{"formula": "NiB2", "sg": "Pmmn", "xc": "HISS", "lowest Γ-point phonon frequency excluding acoustic modes (imaginary reported as negative) [1/cm]": 124.3}
{"formula": "Zn4SSe2Te", "sg": "Pmm2", "case": "+2.4% shear strain between [100] and [010]", "xc": "r2SCAN", "lowest Γ-point phonon frequency excluding acoustic modes (imaginary reported as negative) [1/cm]": 53.24}
{"formula": "In2Ga5AlP8", "sg": "P3m1", "xc": "PBEsol", "lowest Γ-point phonon frequency excluding acoustic modes (imaginary reported as negative) [1/cm]": 33.50}
{"formula": "CaCuPtSi2", "sg": "I-4m2", "case": "+2.4% equibiaxial strain in (001), other strain components zero", "xc": "HSEsol", "lowest Γ-point phonon frequency excluding acoustic modes (imaginary reported as negative) [1/cm]": 76.09}
{"formula": "CuBi2VO6", "sg": "C2/m", "case": "lattice fixed to that of CuBi2MnO6", "xc": "PET-OMat-S (machine-learned potential)", "lowest Γ-point phonon frequency excluding acoustic modes (imaginary reported as negative) [1/cm]": -46.39}
{"formula": "orthorhombic Bi2SiO5", "sg": "Cmc21", "case": "-1% uniaxial deformation along [100]", "xc": "PBEsol", "lowest Γ-point phonon frequency excluding acoustic modes (imaginary reported as negative) [1/cm]": 61.15, "one-third of the trace of the high-frequency dielectric tensor": 5.032, "directionally averaged long-wavelength refractive index": 2.243}
{"formula": "Cd6Se2Te3S", "sg": "C2", "xc": "r2SCAN", "lowest Γ-point phonon frequency excluding acoustic modes (imaginary reported as negative) [1/cm]": -34.73}
{"formula": "Mo2Al", "sg": "I4/mcm", "xc": "HSE06", "lowest Γ-point phonon frequency excluding acoustic modes (imaginary reported as negative) [1/cm]": 112.9}
{"formula": "scheelite-type YVO4", "sg": "I41/a", "xc": "r2SCAN", "lowest Γ-point phonon frequency excluding acoustic modes (imaginary reported as negative) [1/cm]": 151.9}
{"formula": "Zr2CuAs4", "sg": "P-4m2", "case": "+0.75% biaxial strain in the (001) plane", "xc": "MACE-MPA-0 (machine-learned potential)", "lowest Γ-point phonon frequency excluding acoustic modes (imaginary reported as negative) [1/cm]": 83.12}
{"formula": "CdAs2", "sg": "I4122", "case": "-4.5% biaxial strain in the (110) plane, other dimensions held", "xc": "PBEsol", "lowest Γ-point phonon frequency excluding acoustic modes (imaginary reported as negative) [1/cm]": 37.89}
{"formula": "MoAu", "sg": "Cmme", "xc": "PBEsol", "lowest Γ-point phonon frequency excluding acoustic modes (imaginary reported as negative) [1/cm]": -43.35}